Simulation summary

| Compound | Space group | Functional | Remark | Formation energy from the elements [eV/atom] | measured |
|---|---|---|---|---|---|
| Zr2Ta2Rh | I4/mmm | DFT-PBEsol | - | -0.32 | - |
| AgP2F12 | P-1 | HSE06+D3(BJ) | doubtful: it includes the strain energy of another functional's geometry | -2.33 | - |
| AuAgIn | P4/nmm | BEEF-vdW | doubtful: it includes the strain energy of another functional's geometry | -0.05 | - |
| Ba6ScPbO2 | Fm-3m | DFT-r2SCAN | - | -1.18 | - |
| Eu2Zn3In | Cm | DFT-r2SCAN | - | -0.41 | - |
| Pt3Sn4 | R-3m | DFT-r2SCAN | - | -0.53 | - |
| ilmenite-type magnesium metastannate | R-3 | DFT-HSE06 | - | -2.18 | - |
| La3ScAs4Te4 | Pm | WC | doubtful: it includes the strain energy of another functional's geometry | -1.25 | - |
| WReS4 | P-1 | r2SCAN+D3(BJ) | - | -0.76 | - |
| La6NbO12 | R-3 | DFT-PBEsol | - | -3.28 | - |
| Nb2O5 (diniobium pentoxide) | Pmmn | r2SCAN+rVV10 | - | -2.91 | Nb2O5 (phase not stated): formation enthalpy = -1901 kJ/mol (298 K) |
| In3Ga2Te3Se2 | I4/mmm | optPBE-vdW | doubtful: it includes the strain energy of another functional's geometry | -0.29 | - |
| Mg2Pb2SnS5 | R3m | PET-OMat-S (machine-learned potential) | - | -0.82 | - |
| Ni3ZnAl2 | P4/mmm | r2SCAN+rVV10 | - | -0.53 | - |
| SrPdP | Amm2 | DFT (LDA) | doubtful: it includes the strain energy of another functional's geometry | -1.05 | - |
| RbLiCd3O4 | Cm | MACE-MPA-0+D3(BJ) (machine-learned potential) | - | -1.38 | - |